DFT results

Formula, Theory, Remark, Base-10 logarithm of the forward reaction rate constant in s⁻¹ at 200 °C, Base-10 logarithm of the forward reaction rate constant in s⁻¹ at 300 °C, Base-10 logarithm of the forward reaction rate constant in s⁻¹ at 400 °C, "log₁₀(k_−1/s⁻¹), reverse step, per site with θ = 1 for each reacting adsorbate, T = 300 °C"
decomposition of adsorbed Ru(CH2CHCH2)2 to adsorbed Ru(CH2CHCH2) and adsorbed CH2CHCH2 on the Ru(0001) surface, harmonic transition-state theory on r²SCAN+rVV10//rev-vdW-DF2, "the same calculation in rev-vdW-DF2 missed its lab check on barriers; the barrier may be far too high, as the path may not begin at the reactant's lowest pose", 5.5, 6.9, 7.8, 5.3
decomposition of adsorbed MoO2(CH3)Cl to adsorbed MoO2Cl and adsorbed CH3 on the Mo(111) surface, harmonic transition-state theory on RPBE//rev-vdW-DF2, -, 12.7, 12.7, 12.7, 8.9